First-principles data

Q: What does transition-state theory on r2SCAN+rVV10 give for the reaction Mo(NMe2)4 → Mo(NMe2)3* + NMe2* (Mo(NMe2)4 = tetrakis(dimethylamido)molybdenum) at a full inhibitor layer of butanethiol (bound by BuSH → C4H9S* + ½ H2; 6.1 per nm²) on clean (110) surface of tungsten (1.48 nm² cell, gas at 10 Pa) (remark: not checked against measurements; a surface atom is drawn up, over an unknown barrier; from a constrained structure, not a true saddle; the final products' energy is unknown; with estimated vibrations)?
A: The base-10 logarithm of the per-site net rate in s⁻¹ at 150 °C, assuming no competing reactions is -106.4, the base-10 logarithm of the per-site net rate in s⁻¹ at 250 °C, assuming no competing reactions is -87.3 and the base-10 logarithm of the per-site net rate in s⁻¹ at 350 °C, assuming no competing reactions is -74.2.

Task: estimate the transition-state theory on HSE06-D3(BJ)//r2SCAN+rVV10 result for the reaction CHO2* + H2O → HCOOH + OH* at a full inhibitor layer of HCOOH (bound by HCOOH + OH* → CHO2* + H2O; 6.7 per nm²) on amorphous HfO2 with 6.7 OH per nm² (1.19 nm² cell, gas at 10 Pa) (remark: r2SCAN+rVV10 missed its lab check on layers' densities and losses; a higher saddle may lie on the way; an unconfirmed saddle; one patch of a glass that a learned potential made; the loss may only thin the layer; with estimated vibrations).
Answer: base-10 logarithm of the per-site net rate in s⁻¹ at 150 °C, assuming no competing reactions -5.4, base-10 logarithm of the per-site net rate in s⁻¹ at 250 °C, assuming no competing reactions -3.8, base-10 logarithm of the per-site net rate in s⁻¹ at 350 °C, assuming no competing reactions -2.6 and base-10 logarithm of the per-site net rate in s⁻¹ at 450 °C, assuming no competing reactions -1.7

Task: estimate the transition-state theory on HSE06-D3(BJ)//r2SCAN+rVV10 result for the reaction N-H* + Ru(dmpd)2 → N-Ru(dmpd)* + Hdmpd (Ru(dmpd)2 = bis(2,4-dimethylpentadienyl)ruthenium) on amorphous Si3N4 surface with 4.3 NH2 nm⁻² and 4.3 NH nm⁻² (1.16 nm² cell, gas at 10 Pa) (remark: r2SCAN+rVV10 missed its lab check on sticking probabilities; an upper limit; its edge-sharing tetrahedra may be unusually reactive; one patch of a glass that a learned potential made; the slab has a lower form).
Answer: base-10 logarithm of the per-site net rate in s⁻¹ at 150 °C, assuming no competing reactions -5.1 and base-10 logarithm of the per-site net rate in s⁻¹ at 250 °C, assuming no competing reactions -4.5

Task: estimate the transition-state theory on rev-vdW-DF2//r2SCAN+rVV10 result for the reaction [C4H9S]* + Si(OH)(OtBu)3 → OH* + [C4H9S]Si(OtBu)3 (Si(OH)(OtBu)3 = tris(tert-butoxy)(hydroxy)silane) at a full inhibitor layer of butanethiol (bound by BuSH → C4H9S* + ½ H2; 6.1 per nm²), less one molecule per cell, on clean (111) surface of copper (1.48 nm² cell, gas at 10 Pa) (remark: not checked against measurements; a surface atom is drawn up, over an unknown barrier; an inhibitor lifts off the surface, over an unknown barrier; from a constrained structure, not a true saddle; the final products' energy is unknown; with estimated vibrations).
Answer: base-10 logarithm of the per-site net rate in s⁻¹ at 150 °C, assuming no competing reactions -39.6, base-10 logarithm of the per-site net rate in s⁻¹ at 250 °C, assuming no competing reactions -32.4 and base-10 logarithm of the per-site net rate in s⁻¹ at 350 °C, assuming no competing reactions -27.5

Task: estimate the transition-state theory on optB88-vdW//r2SCAN+rVV10 result for the reaction MoO2Cl2 → MoO2Cl* + Cl* at a full inhibitor layer of aniline (bound by aniline + OH* → C6H6N* + H2O; 3.3 per nm²), less one molecule per cell, on La2O3(0001) (hexagonal, hydroxylated, 10.0 OH/nm²) (1.20 nm² cell, gas at 10 Pa) (remark: not checked against measurements; from a constrained structure, not a true saddle; the product can fall back, so it assumes a further step that takes 1 s; the slab has a lower form; the surface has many forms, and lower ones may exist; with estimated vibrations).
Answer: base-10 logarithm of the per-site net rate in s⁻¹ at 250 °C, assuming no competing reactions -1.0, base-10 logarithm of the per-site net rate in s⁻¹ at 400 °C, assuming no competing reactions -3.6 and base-10 logarithm of the per-site net rate in s⁻¹ at 550 °C, assuming no competing reactions -5.6

Q: What does transition-state theory on rev-vdW-DF2//r2SCAN+rVV10 give for the reaction HfCp2Me2 → C12H15Hf* + H* (by C-H scission; HfCp2Me2 = bis(cyclopentadienyl)dimethylhafnium) at a full inhibitor layer of aniline (bound by aniline → C6H6N* + ½ H2; 1.9 per nm²) on clean (0001) surface of ruthenium (1.57 nm² cell, gas at 10 Pa) (remark: not checked against measurements; assumes that the H is carried off; with estimated vibrations)?
A: The base-10 logarithm of the per-site net rate in s⁻¹ at 150 °C, assuming no competing reactions is 2.1, the base-10 logarithm of the per-site net rate in s⁻¹ at 250 °C, assuming no competing reactions is 1.0 and the base-10 logarithm of the per-site net rate in s⁻¹ at 350 °C, assuming no competing reactions is 0.3.

Task: estimate the transition-state theory on optB88-vdW//r2SCAN+rVV10 result for the reaction MoOCl4 → MoOCl3* + Cl* on distorted cubic TaN(100), bare (1.54 nm² cell, gas at 10 Pa) (remark: r2SCAN+rVV10 missed its lab check on sticking probabilities; a bond of the adsorbed molecule is much longer than in the gas; a structure isn't fully relaxed; its electronic state is in doubt; other bonds change too; the ideal slab's distortion is peculiar to this cell).
Answer: base-10 logarithm of the per-site net rate in s⁻¹ at 150 °C, assuming no competing reactions 4.2, base-10 logarithm of the per-site net rate in s⁻¹ at 250 °C, assuming no competing reactions 4.1, base-10 logarithm of the per-site net rate in s⁻¹ at 350 °C, assuming no competing reactions 3.8 and base-10 logarithm of the per-site net rate in s⁻¹ at 450 °C, assuming no competing reactions 3.4

Q: What does transition-state theory on r2SCAN+rVV10 give for the reaction O-H* + MoCl5 → O-MoCl4* + HCl at a full inhibitor layer of (dimethylamino)dimethyl(octyl)silane (bound by SiMe2(nOct)(NMe2) + H* → SiC10H23* + C2H7N; 2.8 per nm²) on a-SiO2 with a surface OH coverage of 4.1 per nm² (1.45 nm² cell, gas at 10 Pa) (remark: not checked against measurements; a higher saddle may lie on the way; an unconfirmed saddle; one patch of a glass that a learned potential made; the separated products may be too high; the slab has a lower form; with estimated vibrations)?
A: The base-10 logarithm of the per-site net rate in s⁻¹ at 250 °C, assuming no competing reactions is -24.9, the base-10 logarithm of the per-site net rate in s⁻¹ at 400 °C, assuming no competing reactions is -19.5 and the base-10 logarithm of the per-site net rate in s⁻¹ at 550 °C, assuming no competing reactions is -16.0.

Q: What does transition-state theory on optB88-vdW//r2SCAN+rVV10 give for the reaction Si-H* + MoO2(acac)2 → Si-(MoO2(acac)2·H)* (MoO2(acac)2 = bis(acetylacetonato)dioxomolybdenum) on silicon (100) surface, 2×1 dimer reconstruction, with one hydrogen atom on each dimer atom (2.36 nm² cell, gas at 10 Pa) (remark: r2SCAN+rVV10 missed its lab check on sticking probabilities; a spin crossing wasn't calculated; the path was followed in a higher electronic state)?
A: The base-10 logarithm of the per-site net rate in s⁻¹ at 150 °C, assuming no competing reactions is -2.6, the base-10 logarithm of the per-site net rate in s⁻¹ at 250 °C, assuming no competing reactions is -2.7, the base-10 logarithm of the per-site net rate in s⁻¹ at 350 °C, assuming no competing reactions is -3.9 and the base-10 logarithm of the per-site net rate in s⁻¹ at 450 °C, assuming no competing reactions is -5.3.

Task: estimate the transition-state theory on r2SCAN+rVV10 result for the reaction MoCl5 → MoCl4* + Cl* at a full inhibitor layer of 2,2,6,6-tetramethyl-3,5-heptanedione (enol) (bound by Hthd → C11H19O2* + ½ H2; 1.7 per nm²), less one molecule per cell, on bare (100) face of TiN (1.78 nm² cell, gas at 10 Pa) (remark: not checked against measurements; its electronic state is in doubt; the product can fall back, so it assumes a further step that takes 1 s; with estimated vibrations).
Answer: base-10 logarithm of the per-site net rate in s⁻¹ at 250 °C, assuming no competing reactions -0.8, base-10 logarithm of the per-site net rate in s⁻¹ at 400 °C, assuming no competing reactions -0.5 and base-10 logarithm of the per-site net rate in s⁻¹ at 550 °C, assuming no competing reactions -0.3

Q: What does transition-state theory on rev-vdW-DF2//r2SCAN+rVV10 give for the reaction [C4H9O3P]H* + Hf(NMe2)4 → [C4H9O3P]Hf(NMe2)3* + HNMe2 (Hf(NMe2)4 = tetrakis(dimethylamido)hafnium) at a full inhibitor layer of butylphosphonic acid (bound by BuPO3H2 → PC4H10O3* + ½ H2; 5.4 per nm²) on clean (0001) surface of cobalt (1.47 nm² cell, gas at 10 Pa) (remark: not checked against measurements; a structure isn't fully relaxed; from a constrained structure, not a true saddle; the final products' energy is unknown; with estimated vibrations)?
A: The base-10 logarithm of the per-site net rate in s⁻¹ at 150 °C, assuming no competing reactions is -58.0, the base-10 logarithm of the per-site net rate in s⁻¹ at 250 °C, assuming no competing reactions is -47.9 and the base-10 logarithm of the per-site net rate in s⁻¹ at 350 °C, assuming no competing reactions is -41.1.

Task: estimate the transition-state theory on r2SCAN+rVV10 result for the reaction [C4H9S]* + MoO2Cl2 → Cl* + [C4H9S]MoO2Cl* at a full inhibitor layer of butanethiol (bound by BuSH → C4H9S* + ½ H2; 5.9 per nm²), less one molecule per cell, on clean (110) surface of molybdenum (1.54 nm² cell, gas at 10 Pa) (remark: not checked against measurements; from a constrained structure, not a true saddle; the adsorbed precursor is ionized, so this holds only at about one per cell; the top may be a constrained point on the way into the layer; the top of the way in, as none of the reaction's own was located; with estimated vibrations).
Answer: base-10 logarithm of the per-site net rate in s⁻¹ at 250 °C, assuming no competing reactions 0.3, base-10 logarithm of the per-site net rate in s⁻¹ at 400 °C, assuming no competing reactions 0.1 and base-10 logarithm of the per-site net rate in s⁻¹ at 550 °C, assuming no competing reactions 0.1

Task: estimate the transition-state theory on ωB97M-V//r2SCAN+rVV10 result for the reaction MoF5* + H2 → MoHF4* + HF on amorphous WO3 with 4.1 OH per nm² (a model of tungsten's native oxide), carrying the product of MoF6 → MoF5* + F* (1.46 nm² cell, gas at 10 Pa) (remark: not checked against measurements; a higher saddle may lie on the way; an unconfirmed saddle; one patch of a glass that a learned potential made; the precursor's own reaction is doubtful).
Answer: base-10 logarithm of the per-site net rate in s⁻¹ at 150 °C, assuming no competing reactions -17.5, base-10 logarithm of the per-site net rate in s⁻¹ at 250 °C, assuming no competing reactions -13.7, base-10 logarithm of the per-site net rate in s⁻¹ at 350 °C, assuming no competing reactions -11.2 and base-10 logarithm of the per-site net rate in s⁻¹ at 450 °C, assuming no competing reactions -9.3

Q: What does transition-state theory on r2SCAN+rVV10 give for the reaction O-H* + SiPh(OMe)3 → O-SiPh(OMe)2* + MeOH (SiPh(OMe)3 = trimethoxy(phenyl)silane) on a-Al2O3 with a surface OH coverage of 7.2 per nm² (2.22 nm² cell, gas at 10 Pa) (remark: this method missed its lab check on sticking probabilities; a higher saddle may lie on the way; an unconfirmed saddle; from a constrained structure, not a true saddle; one patch of a glass that a learned potential made; the saddle may be that of another motion; the slab has a lower form)?
A: The base-10 logarithm of the per-site net rate in s⁻¹ at 150 °C, assuming no competing reactions is -1.4, the base-10 logarithm of the per-site net rate in s⁻¹ at 250 °C, assuming no competing reactions is -0.7, the base-10 logarithm of the per-site net rate in s⁻¹ at 350 °C, assuming no competing reactions is -1.3 and the base-10 logarithm of the per-site net rate in s⁻¹ at 450 °C, assuming no competing reactions is -1.8.

Task: estimate the transition-state theory on r2SCAN+rVV10 result for the reaction O-H* + Ru(EtCp)(dmpd) → O-Ru(dmpd)* + EtCpH (Ru(EtCp)(dmpd) = (2,4-dimethylpentadienyl)(ethylcyclopentadienyl)ruthenium) on native oxide of molybdenum, modeled as amorphous MoO3 with 4.1 OH per nm² (1.46 nm² cell, gas at 10 Pa) (remark: this method missed its lab check on sticking probabilities; a spin crossing wasn't calculated; an approximate top, which may be no true saddle; an electron probably moves on adsorption; its electronic state is in doubt; one patch of a glass that a learned potential made; the adsorbed molecule is an ion; the path was followed in a higher electronic state; with estimated vibrations).
Answer: base-10 logarithm of the per-site net rate in s⁻¹ at 150 °C, assuming no competing reactions -6.8, base-10 logarithm of the per-site net rate in s⁻¹ at 250 °C, assuming no competing reactions -3.3, base-10 logarithm of the per-site net rate in s⁻¹ at 350 °C, assuming no competing reactions -1.5 and base-10 logarithm of the per-site net rate in s⁻¹ at 450 °C, assuming no competing reactions -1.4

Task: estimate the transition-state theory on optB88-vdW//r2SCAN+rVV10 result for the reaction Ru(tmm)(CO)3 → Ru(tmm)(CO)2* + CO (Ru(tmm)(CO)3 = tricarbonyl(trimethylenemethane)ruthenium) on rutile SnO2(110) bearing 4.7 on-top (terminal) OH and 4.7 bridging OH per square nanometre (1.29 nm² cell, gas at 10 Pa) (remark: r2SCAN+rVV10 missed its lab check on sticking probabilities; sensitive to the slab's thickness; with estimated vibrations).
Answer: base-10 logarithm of the per-site net rate in s⁻¹ at 150 °C, assuming no competing reactions -11.1, base-10 logarithm of the per-site net rate in s⁻¹ at 250 °C, assuming no competing reactions -8.9, base-10 logarithm of the per-site net rate in s⁻¹ at 350 °C, assuming no competing reactions -7.4 and base-10 logarithm of the per-site net rate in s⁻¹ at 450 °C, assuming no competing reactions -6.3

Q: What does transition-state theory on optB88-vdW//r2SCAN+rVV10 give for the reaction O-H* + Ru(EtCp)(dmpd) → O-Ru(dmpd)* + EtCpH (Ru(EtCp)(dmpd) = (2,4-dimethylpentadienyl)(ethylcyclopentadienyl)ruthenium) on Cu2O(100) with 5.6 bridging OH per nm² (a model of copper's native oxide) (1.43 nm² cell, gas at 10 Pa) (remark: r2SCAN+rVV10 missed its lab check on sticking probabilities; a higher saddle may lie on the way; an upper limit; crowded by its periodic images)?
A: The base-10 logarithm of the per-site net rate in s⁻¹ at 150 °C, assuming no competing reactions is -9.1, the base-10 logarithm of the per-site net rate in s⁻¹ at 250 °C, assuming no competing reactions is -7.6, the base-10 logarithm of the per-site net rate in s⁻¹ at 350 °C, assuming no competing reactions is -6.7 and the base-10 logarithm of the per-site net rate in s⁻¹ at 450 °C, assuming no competing reactions is -6.0.